{"formula": "polar orthorhombic (Pca21) Hf0.5Zr0.5O2 with Sc on 12.5% of the cation sites and compensating vacancies on 3.12% of the O sites", "case": "(001) film at 0% biaxial strain, one quasi-random Hf14Zr14Sc4O62 cell, single domain, axis 1 the long one and 3 along the polarization as counted from fluorite", "xc": "PBEsol", "remark": "not checked against measurements; functionals disagree widely", "piezoelectric constant e33 [C m⁻²]": -0.60}
{"formula": "polar orthorhombic (Pca21) ZrO2 with Lu on 6.25% of the cation sites and Nb on 6.25% of the cation sites", "case": "stress-free, one quasi-random Zr28Lu2Nb2O64 cell, single domain, axis 1 the long one and 3 along the polarization as counted from fluorite", "xc": "r2SCAN+rVV10", "remark": "not checked against measurements", "piezoelectric constant e33 [C m⁻²]": -1.67, "piezoelectric constant e31 [C m⁻²]": -1.85, "piezoelectric constant e32 [C m⁻²]": -1.93, "piezoelectric constant e15 [C m⁻²]": -0.27, "piezoelectric constant e24 [C m⁻²]": 0.78}
{"formula": "polar Pca2₁ ZrO2 with cation-site fractions of 6.25% Ca and 6.25% W", "case": "fully relaxed, one Zr28Ca2W2O64 special quasirandom structure (SQS), single-domain, x_1 along the long axis and x_3 along P, with P referenced to fluorite", "xc": "LDA", "remark": "not checked against measurements", "piezoelectric constant e33 [C m⁻²]": -1.82, "piezoelectric constant e31 [C m⁻²]": -1.38, "piezoelectric constant e32 [C m⁻²]": -1.65, "piezoelectric constant e15 [C m⁻²]": -0.16, "piezoelectric constant e24 [C m⁻²]": 0.81}
{"formula": "polar Pca2₁ phase of Hf0.5Zr0.5O2 with 12.5 cat.% Nd and compensating vacancies on 3.12% of O sites", "case": "fully relaxed, one Hf14Zr14Nd4O62 special quasirandom structure (SQS), single-domain, x_1 along the long axis and x_3 along P, with P referenced to fluorite", "xc": "HSE06", "remark": "not checked against measurements", "piezoelectric constant e33 [C m⁻²]": -0.82, "piezoelectric constant e31 [C m⁻²]": -0.79, "piezoelectric constant e32 [C m⁻²]": -1.13, "piezoelectric constant e15 [C m⁻²]": 0.03, "piezoelectric constant e24 [C m⁻²]": 0.61}